Relaxed structures from a DFT study of these cases:
- an O vacancy with added NH near the interface of amorphous HfO2 on amorphous InGa3Zn2O8
- an O vacancy near the interface of amorphous HfO2 on amorphous InGa3Zn2O8

They can include metastable forms and reference structures, such as a clean host or a free molecule. Learned potentials proposed many of the starting structures, and made any amorphous part.

A periodic cell (Ga30HHf40In10NO159Zn20, charge +6), relaxed in r2SCAN:
261
Lattice="11 0 0 0 11 0 0 0 25.96" pbc="T T T"
Ga 0.921 4.919 0.203
O 0.62 1.402 0.508
Ga 1.887 9.372 0.588
O 4.61 5.731 0.731
O 4.505 10.925 0.653
O 0.675 8.005 0.804
O 3.524 8.452 0.927
Zn 4.898 1.848 0.957
O 10.33 5.855 0.963
In 9.718 2.401 1.051
O 7.742 9.94 1.371
O 1.914 5.586 1.671
O 7.311 5.85 1.701
Zn 7.33 0.816 1.813
Zn 7.204 7.941 1.802
In 9.822 9.84 1.927
O 1.031 10.349 1.948
Zn 5.824 4.559 2.022
O 3.254 1.933 2.082
O 6.307 2.603 2.133
Ga 4.635 9.749 2.116
Ga 1.457 1.312 2.21
Zn 2.762 3.824 2.318
Ga 0.571 6.813 2.321
In 3.549 6.782 2.441
O 9.189 7.795 2.353
O 9.365 0.877 2.543
O 9.013 3.678 2.522
Ga 9.033 5.542 2.536
O 0.904 3.134 2.599
O 5.381 8.062 2.807
O 5.864 0.034 3.083
O 4.255 4.714 3.271
O 1.759 7.855 3.282
O 3.397 10.144 3.423
Zn 4.122 0.99 3.642
Zn 7.639 2.916 3.575
O 10.714 5.764 3.597
Ga 1.548 9.698 3.715
O 1.219 0.727 4.074
Ga 0.435 4.126 4.093
O 10.374 9.624 4.112
O 8.282 5.991 4.274
In 9.161 7.88 4.525
In 10.136 0.826 4.563
Ga 6.816 10.572 4.565
O 3.763 6.848 4.66
Ga 5.612 7.772 4.658
O 7.211 8.806 4.736
O 8.115 0.817 5.108
O 10.406 2.959 5.121
O 1.953 4.611 5.144
Ga 3.792 4.965 5.071
O 6.836 3.467 5.159
O 3.762 1.862 5.253
Ga 7.414 5.124 5.603
O 1.781 9.435 5.599
O 6.035 6.323 5.699
Ga 2.853 7.987 5.785
In 2.014 1.062 6.024
O 5.935 0.107 6.116
Zn 5.277 2.652 6.051
O 4.637 8.59 6.293
O 9.864 7.778 6.514
Zn 0.064 9.281 6.52
O 10.852 0.273 6.605
O 4.421 4.336 6.713
Ga 7.534 0.934 6.886
Ga 10.601 3.183 6.935
Zn 1.701 5.111 7.015
Ga 4.717 10.23 7.128
O 2.123 7.119 7.227
O 1.294 2.534 7.325
O 8.165 5.173 7.332
O 10.82 4.947 7.412
Zn 5.83 7.188 7.356
O 3.071 10.954 7.539
O 6.409 2.203 7.629
Ga 9.629 6.34 7.608
O 9.251 2.179 7.755
O 8.309 10.633 8.012
Ga 10.002 0.438 8.311
O 7.267 7.597 8.547
In 7.786 3.51 8.626
Ga 4.47 4.381 8.597
O 0.259 9.767 8.661
O 2.651 4.906 8.775
O 4.677 6.502 8.767
O 5.619 10.18 8.764
Ga 2.934 7.065 8.862
Ga 2.083 10.306 8.959
Zn 2.006 2.433 9.073
Ga 7.339 9.339 9.061
Zn 5.537 1.287 9.234
O 4.01 2.645 9.358
O 10.039 6.939 9.441
O 6.131 4.473 9.628
O 3.16 8.92 9.599
O 7.306 1.741 10.044
Ga 10.435 8.712 9.987
O 2.014 0.717 10.131
O 0.643 3.525 10.136
In 6.228 6.584 10.238
O 10.003 0.818 10.263
Ga 1.819 4.878 10.445
O 1.882 6.744 10.375
O 8.732 9.402 10.431
O 8.774 4.139 10.487
Ga 4.675 9.74 10.585
Ga 9.259 5.879 10.751
O 6.233 8.742 10.885
O 5.018 0.474 11.004
Ga 8.28 0.579 11.085
Zn 6.855 3.209 11.343
O 0.652 9.149 11.348
In 10.182 2.683 11.356
Zn 0.728 0.129 11.457
In 3.747 2.042 11.474
O 7.913 6.764 11.566
Ga 2.193 8.1 11.621
O 2.781 4.025 11.775
O 4.847 6.359 11.835
Ga 7.84 8.678 12.12
O 10.627 5.717 12.165
O 3.696 9.079 12.177
O 8.228 2.107 12.464
O 5.3 3.347 12.481
N 10.816 4.441 12.638
Ga 4.199 4.853 12.568
O 7.953 10.598 12.621
O 0.32 1.486 12.753
O 3.05 0.871 13.026
O 1.921 6.869 13.017
Zn 5.139 7.848 12.98
O 9.565 8.372 13.246
H 6.86 4.87 13.387
O 0.602 4.342 13.507
O 6.824 8.339 13.705
Zn 3.844 10.222 13.824
Hf 10.991 7.094 13.939
Zn 9.661 10.125 13.929
Hf 7.328 1.146 14.115
O 6.837 4.983 14.346
Hf 1.647 1.338 14.359
O 3.942 5.291 14.417
Zn 7.838 6.999 14.498
O 9.399 5.898 14.585
O 1.239 8.551 14.617
O 4.36 8.286 14.817
Hf 2.798 7.018 14.866
O 5.642 10.704 14.883
O 0.121 10.966 14.988
O 5.877 2.19 15.104
O 8.688 2.567 15.106
O 8.476 0.027 15.249
O 3.229 2.477 15.404
Hf 5.147 3.983 15.437
O 1.046 5.977 15.38
O 2.649 10.855 15.471
Hf 8.629 4.451 15.71
O 0.627 2.375 15.879
Hf 9.884 1.265 16.183
Hf 5.942 8.983 16.151
Hf 4.524 0.846 16.281
O 7.555 7.64 16.38
Hf 1.05 9.639 16.371
O 10.494 8.037 16.648
O 6.869 4.669 16.719
O 2.301 7.724 16.761
O 10.063 4.67 17.026
Hf 2.141 3.017 17.177
O 4.348 3.917 17.236
Hf 0.593 6.419 17.291
O 4.582 9.968 17.28
O 5.117 7.465 17.433
O 10.242 10.546 17.447
O 5.907 1.33 17.675
Hf 8.868 8.628 17.841
O 7.22 9.819 17.817
O 3.38 1.629 17.95
O 9.391 2.04 17.946
O 1.779 4.815 18.01
Hf 6.508 6.153 18.021
O 2.035 10.046 18.052
Hf 3.431 8.311 18.43
O 0.914 2.062 18.574
O 8.111 6.964 18.823
Hf 5.211 2.936 18.915
Hf 10.382 3.718 18.942
O 10.762 5.835 19.073
O 1.502 7.62 19.087
Hf 10.13 0.583 19.27
Hf 6.531 0.197 19.355
O 5.877 4.914 19.383
Hf 2.711 0.465 19.503
O 10.004 8.532 19.517
O 3.709 6.564 19.643
O 6.965 2.25 19.829
O 8.767 4.487 19.862
O 3.543 9.6 20.036
O 4.704 1.071 20.053
Hf 1.75 5.757 20.069
O 8.45 10.872 20.091
O 0.757 10.874 20.242
O 9.911 2.186 20.535
O 4.082 3.514 20.466
O 0.765 3.996 20.485
Hf 9.397 6.408 20.493
Hf 0.712 8.832 20.661
O 6.228 9.862 20.949
O 2.392 1.633 21.196
Hf 4.694 5.395 21.212
Hf 7.781 3.364 21.354
O 0.333 6.846 21.389
O 8.152 7.695 21.417
Hf 0.593 2.318 21.673
O 2.663 5.692 21.833
O 6.619 4.954 21.884
Hf 4.426 9.112 21.898
Hf 8.111 9.657 21.884
O 5.328 7.236 21.994
O 2.311 8.524 22.032
O 10.267 9.506 22.002
Hf 4.263 2.095 22.093
O 9.055 5.384 22.271
O 4.271 0.022 22.54
O 6.3 2.238 22.482
O 4.28 4.056 22.92
O 8.786 2.791 23.021
Hf 7.233 6.661 22.952
O 0.576 3.497 23.242
Hf 1.712 6.884 23.176
O 0.466 0.964 23.325
O 7.234 8.714 23.513
O 8.695 10.793 23.529
Hf 10.672 10.208 23.843
Hf 9.699 4.411 23.964
O 0.409 8.298 24.031
O 4.29 8.944 24.028
O 3.242 1.78 24.062
Hf 7.178 2.178 24.408
O 0.372 5.846 24.511
O 5.873 5.972 24.464
O 3.169 6.391 24.455
O 6.126 0.327 24.621
O 8.65 6.436 24.575
Hf 3.991 10.899 24.589
Hf 1.34 2.196 24.776
Hf 4.206 4.493 24.841
O 1.989 10.412 25.048
O 8.116 3.879 25.158
Hf 7.528 9.989 25.214
O 5.496 3.011 25.392
Hf 10.248 7.394 25.447
Hf 4.713 7.489 25.385
O 9.63 9.412 25.548
O 10.749 3.531 25.584
O 2.409 3.837 25.602
Zn 7.299 5.495 25.799
O 8.233 1.203 25.908
O 6.408 8.349 25.956

A periodic cell (Ga30HHf40In10NO159Zn20, charge +5, net moment 1 μB), relaxed in r2SCAN:
261
Lattice="11 0 0 0 11 0 0 0 25.96" pbc="T T T"
O 6.402 8.334 0.005
Ga 0.911 4.92 0.199
O 0.622 1.412 0.507
Ga 1.878 9.375 0.594
O 4.595 5.732 0.732
O 4.48 10.933 0.659
O 0.659 8.012 0.796
O 3.515 8.457 0.926
Zn 4.885 1.856 0.963
O 10.315 5.86 0.956
In 9.715 2.415 1.062
O 7.727 9.946 1.374
O 1.899 5.591 1.669
O 7.298 5.857 1.702
Zn 7.323 0.829 1.813
Zn 7.191 7.948 1.816
In 9.811 9.843 1.927
Zn 5.804 4.569 2.031
O 1.029 10.36 1.954
O 3.247 1.946 2.098
O 6.29 2.616 2.138
Ga 4.622 9.764 2.128
Ga 1.451 1.319 2.216
Zn 2.749 3.835 2.333
Ga 0.551 6.821 2.312
In 3.532 6.794 2.446
O 9.176 7.799 2.366
O 9.363 0.883 2.539
O 8.985 3.686 2.529
Ga 9.012 5.551 2.549
O 0.886 3.143 2.599
O 5.368 8.076 2.815
O 5.853 0.051 3.088
O 4.232 4.738 3.286
O 1.741 7.87 3.262
O 3.389 10.157 3.439
Zn 7.615 2.921 3.597
O 10.696 5.772 3.591
Zn 4.11 1.005 3.67
Ga 1.534 9.708 3.728
O 1.217 0.743 4.088
Ga 0.424 4.141 4.097
O 10.359 9.645 4.1
O 8.264 6.008 4.288
In 9.153 7.898 4.537
In 10.129 0.832 4.565
Ga 6.81 10.599 4.574
O 3.744 6.876 4.662
Ga 5.599 7.793 4.671
O 7.199 8.829 4.737
O 8.102 0.863 5.096
O 10.384 2.971 5.108
Ga 3.76 4.999 5.09
O 6.779 3.505 5.156
O 1.925 4.626 5.157
O 3.742 1.91 5.263
Ga 7.392 5.145 5.621
O 1.751 9.425 5.603
O 6.003 6.336 5.71
Ga 2.844 8.002 5.806
O 5.933 0.144 6.115
In 1.992 1.13 6.051
Zn 5.231 2.717 6.105
O 4.629 8.613 6.302
O 9.849 7.806 6.516
O 10.851 0.305 6.616
Zn 0.062 9.299 6.571
O 4.324 4.385 6.768
Ga 7.532 0.996 6.891
Ga 10.545 3.224 6.921
Zn 1.694 5.063 7.073
Ga 4.724 10.26 7.13
O 2.133 7.098 7.223
O 1.247 2.6 7.343
O 8.137 5.187 7.346
O 10.783 4.978 7.397
Zn 5.779 7.19 7.375
O 3.068 10.971 7.513
O 6.391 2.248 7.637
Ga 9.592 6.375 7.63
O 9.199 2.208 7.728
O 8.305 10.673 8.005
Ga 9.998 0.484 8.32
O 7.256 7.618 8.508
In 7.77 3.547 8.683
Ga 4.386 4.432 8.678
O 0.288 9.793 8.668
O 4.66 6.505 8.816
O 5.628 10.227 8.759
O 2.534 4.92 8.911
Ga 2.9 7.011 8.869
Ga 2.106 10.363 8.961
Zn 1.933 2.621 9.122
Ga 7.354 9.352 9.052
Zn 5.51 1.338 9.242
O 3.976 2.674 9.345
O 10.021 6.973 9.409
O 6.1 4.487 9.665
O 3.172 8.987 9.653
O 7.277 1.79 10.05
Ga 10.48 8.708 9.985
O 1.977 0.807 10.083
O 9.993 0.9 10.234
In 6.309 6.585 10.24
O 0.575 3.516 10.281
O 1.845 6.877 10.345
O 8.778 9.446 10.402
O 8.748 4.197 10.55
Ga 4.727 9.78 10.577
Ga 1.518 5.057 10.692
O 6.287 8.777 10.828
Ga 9.405 5.902 10.852
O 4.977 0.524 11.015
Ga 8.28 0.593 11.011
Zn 0.771 0.179 11.42
In 3.669 2.095 11.439
Zn 6.801 3.238 11.398
O 0.664 9.167 11.384
In 10.099 2.729 11.475
O 7.998 6.832 11.547
Ga 2.286 8.205 11.564
O 2.729 4.117 11.759
O 10.931 5.802 11.904
O 5.016 6.321 11.896
Ga 7.855 8.72 12.092
O 3.818 9.101 12.201
O 8.204 2.154 12.463
O 5.194 3.304 12.475
O 7.909 10.644 12.542
Ga 4.171 4.873 12.55
O 2.816 0.856 12.873
O 10.973 1.066 12.921
O 2.139 6.901 12.93
Zn 5.202 7.808 13.05
H 6.865 5.217 13.338
O 9.627 8.486 13.298
N 10.976 3.88 13.387
Hf 0.066 6.998 13.608
Zn 9.911 10.384 13.628
O 1.046 3.599 13.696
O 6.882 8.38 13.704
Zn 3.891 10.304 13.734
Hf 7.351 1.113 14.079
O 6.866 4.838 14.225
Hf 1.652 1.167 14.445
O 3.94 5.231 14.42
O 9.434 5.976 14.449
Zn 8.3 7.519 14.597
O 1.239 8.449 14.586
Hf 2.806 6.984 14.845
O 5.631 10.665 14.847
O 4.435 8.148 14.875
O 5.876 2.135 15.086
O 8.711 2.549 15.098
O 1.01 5.877 15.146
O 8.538 10.998 15.148
O 0.169 10.867 15.179
O 3.191 2.319 15.408
Hf 5.21 3.961 15.378
O 2.736 10.723 15.389
Hf 8.59 4.492 15.488
O 0.612 2.296 15.908
Hf 5.942 8.939 16.133
Hf 9.857 1.2 16.199
Hf 4.546 0.802 16.281
O 7.627 7.692 16.41
Hf 1.017 9.456 16.39
O 6.895 4.664 16.627
O 2.259 7.574 16.773
O 10.502 7.984 16.754
O 9.996 4.663 16.917
Hf 0.458 6.205 17.058
Hf 2.148 2.933 17.168
O 4.371 3.831 17.175
O 4.59 9.922 17.257
O 5.168 7.439 17.462
O 10.149 10.487 17.529
O 5.928 1.29 17.68
O 1.721 4.759 17.914
Hf 8.88 8.659 17.917
O 7.211 9.816 17.873
O 3.399 1.574 17.958
O 9.408 2.02 17.96
Hf 6.555 6.113 17.987
O 2.059 10.018 17.998
Hf 3.428 8.277 18.406
O 0.925 2.021 18.592
Hf 5.226 2.904 18.889
Hf 10.376 3.711 18.907
O 8.099 6.959 18.851
O 10.766 5.852 18.991
O 1.56 7.706 19.209
Hf 10.147 0.584 19.295
O 5.887 4.881 19.331
Hf 6.551 0.179 19.379
Hf 2.727 0.416 19.5
O 3.704 6.48 19.565
O 9.986 8.49 19.606
O 6.979 2.245 19.828
O 8.777 4.481 19.823
Hf 1.741 5.791 19.991
O 3.592 9.569 20.018
O 4.717 1.049 20.061
O 8.469 10.87 20.131
O 0.78 10.836 20.23
O 4.101 3.488 20.447
O 0.761 4.012 20.438
O 9.92 2.205 20.546
Hf 9.413 6.41 20.466
Hf 0.714 8.82 20.707
O 6.245 9.854 20.981
O 2.398 1.621 21.181
Hf 4.674 5.375 21.168
Hf 7.797 3.368 21.346
O 0.32 6.817 21.395
O 8.174 7.678 21.445
Hf 0.617 2.355 21.654
O 2.652 5.698 21.774
O 6.601 4.942 21.853
Hf 4.438 9.104 21.9
Hf 8.124 9.646 21.91
O 5.318 7.22 21.966
O 10.262 9.529 22.043
Hf 4.272 2.082 22.076
O 2.324 8.521 22.063
O 9.036 5.337 22.238
O 4.265 0.016 22.541
O 6.303 2.236 22.48
O 4.259 4.05 22.9
Hf 7.218 6.64 22.93
O 8.781 2.782 23.029
O 0.584 3.518 23.231
Hf 1.707 6.861 23.154
O 0.457 0.982 23.315
O 7.224 8.699 23.524
O 8.683 10.796 23.559
Hf 10.679 10.222 23.867
Hf 9.686 4.412 23.955
O 0.407 8.293 24.024
O 4.3 8.944 24.035
O 3.235 1.776 24.061
Hf 7.177 2.172 24.407
O 3.171 6.383 24.431
O 0.369 5.843 24.507
O 5.865 5.964 24.46
O 8.651 6.421 24.549
O 6.115 0.323 24.633
Hf 3.982 10.896 24.589
Hf 1.334 2.202 24.768
Hf 4.201 4.486 24.821
O 1.969 10.408 25.043
O 8.1 3.885 25.15
Hf 7.515 9.979 25.217
O 5.487 3.008 25.386
Hf 10.243 7.393 25.431
Hf 4.704 7.481 25.389
O 10.738 3.532 25.576
O 2.401 3.844 25.591
O 9.622 9.408 25.558
Zn 7.295 5.502 25.799
O 8.226 1.216 25.921

A periodic cell (Ga30HHf40In10NO159Zn20, charge +2), relaxed in r2SCAN:
261
Lattice="11 0 0 0 11 0 0 0 25.96" pbc="T T T"
Ga 0.908 4.924 0.163
O 0.639 1.428 0.509
Ga 1.871 9.38 0.58
O 4.586 5.746 0.713
O 4.474 10.943 0.664
O 0.629 8.035 0.789
O 10.313 5.87 0.938
O 3.507 8.457 0.904
Zn 4.872 1.868 0.955
In 9.73 2.416 1.071
O 7.718 9.938 1.355
O 1.893 5.587 1.643
O 7.289 5.854 1.693
Zn 7.325 0.825 1.802
Zn 7.176 7.945 1.809
In 9.802 9.828 1.914
O 1.031 10.364 1.949
Zn 5.784 4.573 1.989
O 3.246 1.953 2.119
O 6.28 2.623 2.124
Ga 4.62 9.769 2.121
Ga 1.45 1.315 2.228
Zn 2.732 3.842 2.342
Ga 0.541 6.808 2.286
In 3.527 6.798 2.43
O 9.146 7.78 2.382
O 9.363 0.873 2.541
O 8.974 3.688 2.528
O 0.875 3.135 2.608
Ga 9 5.557 2.553
O 5.361 8.082 2.81
O 5.856 0.053 3.096
O 1.736 7.863 3.222
O 4.227 4.754 3.273
O 3.382 10.149 3.43
Zn 7.59 2.94 3.588
O 10.696 5.759 3.576
Zn 4.098 0.993 3.694
Ga 1.525 9.694 3.724
O 1.217 0.728 4.104
Ga 0.416 4.13 4.116
O 10.349 9.632 4.068
O 8.267 5.98 4.312
In 9.145 7.887 4.548
In 10.128 0.799 4.584
Ga 6.808 10.604 4.594
O 3.736 6.891 4.659
Ga 5.589 7.796 4.673
O 7.192 8.827 4.727
O 8.109 0.848 5.122
O 10.395 2.932 5.114
O 1.941 4.611 5.133
Ga 3.775 5.01 5.09
O 6.746 3.493 5.151
O 3.729 1.879 5.295
O 1.726 9.394 5.586
Ga 7.382 5.118 5.652
O 5.993 6.323 5.697
Ga 2.857 8.009 5.837
O 5.932 0.152 6.127
In 1.976 1.107 6.1
Zn 5.217 2.694 6.154
O 4.641 8.631 6.295
O 9.848 7.78 6.508
Zn 0.087 9.258 6.648
O 10.844 0.283 6.66
O 4.306 4.373 6.764
Ga 7.536 1.004 6.929
Ga 10.528 3.181 6.937
Zn 1.713 4.992 7.073
O 2.115 7.092 7.217
Ga 4.75 10.266 7.178
O 10.785 4.956 7.282
O 1.246 2.598 7.385
O 8.134 5.139 7.367
Zn 5.785 7.195 7.367
O 3.058 10.905 7.506
Ga 9.592 6.328 7.609
O 6.386 2.242 7.676
O 9.167 2.192 7.736
O 8.299 10.655 8.017
Ga 9.971 0.469 8.378
O 7.256 7.633 8.481
Ga 4.38 4.423 8.704
O 0.347 9.678 8.653
In 7.76 3.519 8.809
O 4.646 6.522 8.773
O 5.646 10.278 8.793
O 2.525 4.922 8.893
Ga 2.881 6.951 8.866
Ga 2.132 10.306 8.993
Ga 7.401 9.346 9.114
Zn 1.9 2.593 9.217
Zn 5.519 1.386 9.343
O 3.958 2.679 9.399
O 10.078 6.844 9.366
O 6.081 4.545 9.623
O 3.235 8.975 9.697
Ga 10.585 8.567 9.983
O 1.936 0.765 10.055
O 9.961 0.874 10.232
O 7.237 1.897 10.169
In 6.297 6.609 10.215
O 1.841 6.88 10.345
O 0.554 3.511 10.367
O 8.894 9.247 10.367
Ga 4.77 9.818 10.62
O 8.753 4.144 10.665
Ga 1.485 5.065 10.765
Ga 9.426 5.853 10.845
O 6.352 8.824 10.797
O 4.965 0.563 11.091
Ga 8.307 0.791 11.158
Zn 0.636 0.144 11.301
O 0.746 9.128 11.357
O 7.998 6.759 11.508
In 3.739 2.198 11.575
Ga 2.382 8.191 11.568
Zn 6.98 3.432 11.745
O 2.82 4.197 11.695
O 4.957 6.487 11.822
In 10.238 2.89 11.877
O 10.952 5.862 11.884
Ga 7.982 8.659 12.033
O 3.865 9.153 12.245
O 7.998 10.567 12.511
O 8.152 2.053 12.624
O 5.212 3.473 12.581
Ga 4.161 5.04 12.552
O 10.888 0.93 12.852
O 2.298 6.861 12.931
O 2.804 0.969 12.956
Zn 5.283 7.884 13.089
H 7.409 5.511 13.223
O 9.743 8.375 13.253
O 7.46 4.618 13.607
Hf 0.223 6.939 13.609
O 7.038 8.268 13.616
Zn 9.906 10.287 13.631
Zn 3.723 10.37 13.744
O 0.976 3.295 13.784
N 10.594 3.605 13.858
Hf 7.275 0.908 14.182
Hf 1.41 1.381 14.351
O 4.202 5.37 14.426
O 1.349 8.437 14.53
Zn 8.451 7.632 14.691
O 5.71 2.075 14.926
Hf 2.947 7.023 14.903
O 4.585 8.179 14.921
O 5.615 10.649 14.908
Hf 9.071 4.189 14.969
O 9.761 6.211 14.954
Hf 5.543 4.035 15.183
O 1.267 5.847 15.174
O 8.466 10.707 15.211
O 0.1 10.844 15.169
O 8.363 2.268 15.346
O 2.731 10.747 15.414
O 2.999 2.303 15.498
Hf 4.445 0.917 16.233
O 0.439 2.114 16.151
O 7.082 4.922 16.175
Hf 5.971 9.053 16.247
Hf 9.7 1.033 16.288
Hf 1.176 9.508 16.322
O 7.658 7.817 16.428
O 2.427 7.783 16.747
Hf 0.106 6.068 16.778
O 10.586 8.053 16.78
O 4.708 3.803 16.946
O 9.932 4.418 16.863
Hf 1.991 2.882 17.157
O 4.589 9.987 17.367
O 5.255 7.489 17.515
O 5.928 1.294 17.645
O 10.096 10.488 17.651
O 1.6 4.742 17.812
Hf 6.683 6.108 17.751
Hf 8.94 8.688 17.908
O 7.251 9.862 17.947
O 3.415 1.726 18.005
O 2.044 10.139 18.029
O 9.38 1.963 18.064
Hf 3.486 8.343 18.396
O 0.92 1.98 18.772
Hf 5.268 2.953 18.762
O 8.169 6.936 18.768
Hf 10.336 3.689 18.86
O 10.741 5.904 18.859
O 5.944 4.924 19.143
O 1.622 7.794 19.247
Hf 6.537 0.218 19.374
Hf 10.148 0.589 19.386
O 3.696 6.441 19.443
Hf 2.712 0.479 19.495
O 9.986 8.511 19.646
O 6.972 2.282 19.808
O 8.784 4.495 19.797
Hf 1.714 5.83 19.814
O 4.719 1.055 20.063
O 3.559 9.609 20.069
O 8.437 10.929 20.221
O 0.802 10.863 20.334
O 4.172 3.514 20.371
O 0.709 4.087 20.412
Hf 9.427 6.427 20.404
O 9.876 2.245 20.616
Hf 0.747 8.843 20.702
Hf 4.667 5.408 21.017
O 6.232 9.852 20.982
O 2.425 1.689 21.207
Hf 7.826 3.365 21.317
O 0.308 6.823 21.349
O 8.153 7.666 21.405
Hf 0.638 2.434 21.605
O 2.649 5.715 21.639
O 6.587 4.95 21.753
O 5.302 7.227 21.924
Hf 4.442 9.131 21.885
Hf 8.116 9.638 21.888
Hf 4.31 2.105 22.008
O 2.323 8.516 22.099
O 10.242 9.528 22.05
O 9.018 5.328 22.215
O 4.274 0.045 22.547
O 6.328 2.245 22.483
O 4.241 4.055 22.841
Hf 7.192 6.619 22.862
O 8.773 2.79 23.053
Hf 1.701 6.824 23.061
O 0.585 3.542 23.221
O 0.442 1 23.302
O 7.207 8.682 23.508
O 8.662 10.792 23.559
Hf 10.668 10.232 23.842
Hf 9.668 4.423 23.939
O 0.411 8.291 23.999
O 4.306 8.966 24.035
O 3.238 1.797 24.084
Hf 7.188 2.186 24.406
O 5.854 5.954 24.426
O 3.17 6.372 24.37
O 0.366 5.845 24.482
O 8.645 6.433 24.518
O 6.119 0.328 24.649
Hf 3.984 10.92 24.579
Hf 1.329 2.198 24.744
Hf 4.188 4.473 24.75
O 1.97 10.422 25.038
O 8.083 3.911 25.148
Hf 7.502 9.955 25.189
Hf 4.686 7.472 25.35
O 5.481 3.02 25.377
Hf 10.248 7.396 25.386
O 9.611 9.405 25.542
O 10.726 3.534 25.565
O 2.392 3.858 25.559
Zn 7.285 5.543 25.775
O 8.235 1.24 25.932
O 6.391 8.308 25.955
